compound & space group & case & functional & remark & ΔE$_{sub}$ [eV] \\
\hline
monoclinic HfTi$_2$GeO$_8$ & Cm & substitutional Zr on the Ti site (ZrTi) (5-fold site), 1 in 6 & r²SCAN-L & doubtful: it includes the strain energy of another functional's geometry & -0.85 \\
rhombohedral PtTe & R$\bar{3}$m & substitutional As on the Te site (AsTe), 1 in 14 & PET-MAD-S 1.6 (machine-learned potential) & doubtful: it includes the strain energy of another functional's geometry & 0.36 \\
hexagonal Ti$_2$NAs & P6$_3$/mmc & substitutional Bi on the Ti site (BiTi), 1 in 16 & DFT (PBEsol) & - & 7.00 \\
Sr2Cu4ZnSi3 & C222 & As substituting for Si (4-fold site), 1 in 9 & PET-OMat-S (machine-learned potential) & - & -0.61 \\
rhombohedral Cu$_2$SnCl$_6$ & R3 & substitutional I on the Cl site (ICl) (site 2 of 2), 1 in 24 & r²SCAN+D3(BJ) & - & 0.77 \\
cubic HfGe & Fm$\bar{3}$m & substitutional Al on the Ge site (AlGe), 1 in 16 & r²SCAN+SOC & doubtful: it includes the strain energy of another functional's geometry & 1.72 \\
L12-ordered CoPt$_3$ & - & substitutional Au on the Pt site (AuPt), 1 in 24 & DFT (r2SCAN) & - & 0.61 \\
tetragonal In$_4$N$_2$PAs & P$\bar{4}$2m & substitutional Si on the P site (SiP), 1 in 4 & DFT (PBEsol) & - & 1.54 \\
orthorhombic Ca$_2$Pd$_3$AgSb$_4$ & C222 & substitutional Li on the Pd site (LiPd) (5-fold site), 1 in 9 & DFT (PBEsol) & - & 0.42 \\
Sr2Ag4BiSb3 & C222 & Si substituting for Sb (4-fold site), 1 in 9 & DFT (PBEsol) & doubtful & 0.71 \\
hexagonal GeSb4Te7 & P-3m1 & Cd substituting for Sb (site 1 of 2), 1 in 16 & rVV10 & - & -0.14 \\
Heusler Co$_2$FeSi & - & substitutional Li on the Si site (LiSi), 1 in 8 & hybrid DFT (HSE06) & - & 2.10 \\
monoclinic W$_5$Si$_3$ & C2/c & substitutional In on the W site (InW) (6-fold site), 1 in 20 & r²SCAN+SOC & doubtful: it includes the strain energy of another functional's geometry & 3.10 \\
B1 ZrC & - & substitutional B on the C site (BC), 1 in 16 & hybrid DFT (HSE06) & - & 1.33 \\
NbN & P-62m & Ti substituting for Nb (3-fold site), 1 in 18 & DFT (PBEsol) & - & -0.90 \\
CaGeO3 perovskite & Pnma & Sn substituting for Ge, 1 in 8 & DFT (r2SCAN) & - & 0.21 \\
RbK2TlCl4 & P2/m & Br on the Cl site (next to 3 K, 1 Rb and 2 Tl), 1 out of 16 & BEEF-vdW & doubtful: it includes the strain energy of another functional's geometry & 0.32 \\
ZrNi2Si2 & P4/nmm & W substituting for Zr, 1 in 8 & DFT (PBEsol) & - & 3.24 \\
triclinic InAuZrTe$_3$ & P$\bar{1}$ & substitutional Hg on the In site (HgIn), 1 in 6 & hybrid DFT (HSE06) & doubtful: it includes the strain energy of another functional's geometry & 0.35 \\
tetragonal Ti$_3$Nb$_2$C$_2$N$_3$ & I4/mmm & substitutional P on the N site (PN) (next to 2 Nb and 4 Ti), 1 in 15 & DFT (r2SCAN) & - & 2.99 \\
InGa5P2As4 & Pmm2 & Sn substituting for Ga (site 1 of 5), 1 in 10 & r²SCAN+rVV10 & doubtful: it includes the strain energy of another functional's geometry & 1.72 \\
MnFeZrSi2 & I-4m2 & Ti on the Zr site, 1 out of 5 & DFT (r2SCAN) & - & 0.98 \\
Mg3TiZn8 & P3m1 & In substituting for Mg (next to 4 Mg and 12 Zn), 1 in 9 & PET-MAD-S 1.6 (machine-learned potential) & - & 0.43 \\
monoclinic Al$_8$PAs$_3$Sb$_4$ & Pm & substitutional In on the Al site (InAl) (site 7 of 8), 1 in 16 & PET-OMat-S (machine-learned potential) & - & 0.46 \\
B2 CoGa & Pm-3m & Al substituting for Co, 1 in 16 & r²SCAN+rVV10 & doubtful: the cell isn't fully relaxed & 0.45 \\
rhombohedral InGa$_6$P$_7$ & R3m & substitutional Pb on the Ga site (PbGa) (site 1 of 6), 1 in 18 & DFT (PBEsol) & doubtful: it relaxed to a cell whose proportions differ from the given one's by over 8% & 2.15 \\
monoclinic InGaN$_2$ & Pm & substitutional Sc on the In site (ScIn) (site 2 of 3), 1 in 6 & PET-MAD-S 1.6 (machine-learned potential) & - & -3.43 \\
Ta$_2$AlC MAX phase & - & substitutional Sn on the Al site (SnAl), 1 in 8 & hybrid DFT (HSE06) & - & 0.88 \\
VTaO4 & I-4m2 & Cd substituting for V, 1 in 5 & TM & doubtful: it includes the strain energy of another functional's geometry & 2.71 \\
cubic NbRu$_2$Al & Fm$\bar{3}$m & substitutional Ti on the Al site (TiAl), 1 in 8 & DFT (r2SCAN) & - & 0.79 \\
trigonal Hf$_3$Zr$_3$C$_4$N$_2$ & P$\bar{3}$m1 & substitutional S on the N site (SN), 1 in 6 & DFT (r2SCAN) & doubtful & 1.49 \\
monoclinic Sc$_2$In$_3$AlN$_6$ & P2/m & substitutional P on the N site (PN) (next to 2 Al, 3 In and 1 Sc), 1 in 12 & r²SCAN+rVV10 & doubtful: it includes the strain energy of another functional's geometry & 2.53 \\